* Ac3SiS2 (Pmma), (100) facet: DFT-r2SCAN work function 2.46 eV
* Ca2Gd3Bi3TeO13 (C2/m): DFT-r2SCAN volume 18.1 Å³/atom